Computed values

| crystal | case | functional | remark | Si 2p3/2 CLS w.r.t. Si coordinated to 2 N and 2 C in the free Me2Si(NMe2)2 molecule [eV] | initial-state part of the Si 2p3/2 shift (relative to Si bonded to 2 N and 2 C in gaseous SiMe2(NMe2)2) [eV] | final-state (screening) part of the Si 2p3/2 shift (relative to Si bonded to 2 N and 2 C in gaseous SiMe2(NMe2)2) [eV] |
|---|---|---|---|---|---|---|
| α-cristobalite SiO2(101) slab with single (Q3) silanols at a coverage of 4.9 nm⁻² | Si atom (in C3H7O2Si; bonded to O and 2 C, and to O of the surface) of the adsorbed product of the step O-SiMe2(NMe2)* + HCOOH → O-SiMe2(O2CH)* + HNMe2 (earlier: SiMe2(NMe2)2 binds at O-H and loses NMe2 as HNMe2), adsorption density 0.61 nm⁻² | r2SCAN ΔSCF on r2SCAN+rVV10 geometries | not checked against measurements; the product may have lower forms | 1.95 | 2.18 | -0.23 |